First-principles data

With DFT (r2SCAN), we obtain for ZnSc2Mg (P4mm, tetragonal) a lattice constant a of 3.161 Å, a lattice constant c of 8.434 Å, a density of 3.540 g/cm³ and a mean distance to the nearest neighbour of 2.933 Å.
Calculations on IrSrGe2 (R-3m, rhombohedral) with DFT (PBEsol) yield a lattice constant a of 4.173 Å, a lattice constant c of 16.43 Å, a density of 8.548 g/cm³, a mean distance to the nearest neighbour of 2.675 Å, a shortest distance from Sr to its first shell of neighbours of 3.104 Å and a longest distance from Sr to its first shell of neighbours of 3.104 Å.
Calculations on Mn4CaSrGe4 (Cmmm, orthorhombic) with DFT (r2SCAN) yield a lattice constant a of 6.051 Å, a lattice constant b of 11.02 Å, a lattice constant c of 6.050 Å, a density of 5.253 g/cm³ and a mean distance to the nearest neighbour of 2.712 Å.
With r²SCAN+D3(BJ), we obtain for Ga4Te3Se (P3m1) (at 6 GPa) a lattice constant a of 3.861 Å, a lattice constant c of 15.60 Å, a density of 6.109 g/cm³, a mean distance to the nearest neighbour of 2.459 Å, a shortest distance from Te to its first shell of neighbours of 2.581 Å and a longest distance from Te to its first shell of neighbours of 2.585 Å.